amorphous InGaZnO4, O atom (bonded to 1 Ga and 2 Zn; 3.22 Å from the defect) at an O vacancy holding two H (charge 0; as two H on metals; the missing O was bonded to 2 In, 1 Ga and 1 Zn; nearest metals Ga at 2.1 Å, In at 2.2 Å, Zn at 2.3 Å, In at 2.5 Å and Zn at 3.2 Å) | HSE06 on r2SCAN geometries (remark: such values missed their lab check; a learned potential made the glass) | ¹⁷O NMR quadrupolar coupling parameter C_Q: 5.15 MHz